SiO2(101) (α-cristobalite, single SiOH: 4.9 nm⁻²), Cl atom (in C3H9ClSbSeSi; bonded to Sb) of the adsorbed product of the step O-SbCl2* + Se(SiMe3)2 → O-SbCl(Se(SiMe3))* + SiMe3Cl (earlier: SbCl3 binds at O-H and loses Cl as HCl), adsorbed at an areal density of 0.61/nm²
functional: HSE06 ΔSCF on r2SCAN+rVV10 geometries
remark: its lab check passed, but had no case like this; the product may have lower forms; less sure, as electrons probably drifted into a level that the hole pulls down
Cl 2p3/2 BE (vs. E_vac of the adsorbate-free surface, one-point calibration to experiment): 204.43 eV

Br/Rh(111) with 1.3 Br atoms nm⁻² adsorbed on the originally clean surface, reaction Br(g) → Br(surface), cell area 0.75 nm²
functional: RPBE//r2SCAN+rVV10
remark: r2SCAN+rVV10 missed its lab check; its electronic state is in doubt; r2SCAN+rVV10's magnetism here may be an artefact
mean ΔE_rxn from zero up to this coverage: -2.70 eV

HfZrO4 (Pc), C on O's site next to La on Hf's site, polar orthorhombic phase, Hf and Zr in alternate (001) planes, charge -1, on the O site with 2 Hf at 2.12 to 2.24 Å and 2 Zr at 2.15 to 2.26 Å
functional: r²SCAN
remark: such values missed their lab check
initial-state O 1s core-level binding-energy shift relative to the perfect crystal (single atom 2.4 Å from the defect center, lower value of the 2 inequivalent sites at that distance): -0.36 eV
initial-state chemical shift of the oxygen 1s binding energy, referenced to the perfect lattice, for the atom with the higher value of 2 distinct kinds lying 2.4 Å from the centre of the defect: -0.16 eV
initial-state O 1s core-level binding-energy shift relative to the perfect crystal (single atom 2.7 Å from the defect center, lower value of the 2 inequivalent sites at that distance): -0.32 eV
initial-state chemical shift of the oxygen 1s binding energy, referenced to the perfect lattice, for the atom with the higher value of 2 distinct kinds lying 2.7 Å from the centre of the defect: 1.45 eV
O 1s initial-state CLS (binding-energy scale, perfect-crystal reference) of one atom at a distance of 2.8 Å from the defect centre: 0.09 eV
O 1s initial-state CLS (binding-energy scale, perfect-crystal reference) of one atom at a distance of 3.0 Å from the defect centre: -0.43 eV

an O vacancy holding one H in amorphous In-Sn-Zn oxide (In:Sn:Zn = 4:1:1), mean over sites
functional: DD-PBE0
remark: a learned potential made the glass; not checked against measurements; leaves out levels buried in the valence band, so may be too shallow; some of its traps are shallow in r2SCAN, and may ionise in a larger cell
occupied defect-state KS energy minus CBM energy, charge -1: -1.14 eV

heavily zinc-doped SiGe (F-43m, 1.5×10²¹ dopant atoms/cm³ on 6.25% of the germanium sites), non-SOC calculation, ordered alloy host at its undoped r2SCAN lattice constants, periodic neutral impurity array
functional: LAK on r2SCAN geometries
remark: the same calculation in HSE06 missed its lab check
theoretical change in Eg with doping (host-like valence edge to host-like conduction edge): -0.229 eV

amorphous In-Ga oxide (In:Ga = 1:5), O atom (bonded to 1 In and 2 Ga; 3.24 Å from the defect) at an O vacancy holding two H (charge 0; as two H on metals; the missing O was bonded to 1 In and 2 Ga; nearest metals Ga at 2.0 Å, In at 2.0 Å, Ga at 2.4 Å, Ga at 3.0 Å and Ga at 3.2 Å)
functional: HSE06 on r2SCAN geometries
remark: such values missed their lab check; a learned potential made the glass
C_Q(¹⁷O): 6.31 MHz

CHOH on Ir(111) with 2.9 preadsorbed CH2CHCH2 per nm², A = 1.03 nm²
functional: rev-vdW-DF2
shortest C–Ir bond length between adsorbate and surface: 1.89 angstrom
internal C-H bond length of the adsorbate: 1.10 angstrom
internal C-O bond length of the adsorbate: 1.32 angstrom
internal O-H bond length of the adsorbate: 1.00 angstrom

aqueous scission of the Si-Si bond in SiF2-Si by OH⁻ together with N(CH3)4⁺ on the edge of a 10-atom silicon cage terminated with H, a cluster model of Si (100), associative reaction path, 1 M etchant as a preformed complex, 3 added explicit waters
functional: LC-ωPBE-D3(BJ)/SMD//B3LYP-D4
remark: this method missed its lab check
Gibbs free energy of association of the separated reactants into the reactant complex at 25 °C: 27.5 kJ mol⁻¹
free-energy difference at 25 °C (first intermediate, an adduct, minus separated reactants): -59.0 kJ mol⁻¹
free energy of the second transition state (Si–Si bond breaking) with respect to the isolated reactants at 25 °C: -21.8 kJ mol⁻¹
ΔG of the second intermediate vs. separated reactants (bond broken, new group bound to the center, 25 °C): -29.3 kJ mol⁻¹
free energy of the H-transfer transition state TS3 relative to the isolated reactants at 25 °C: -31.2 kJ mol⁻¹
Gibbs free energy of the product complex relative to the separated reactants at 25 °C: -146.2 kJ mol⁻¹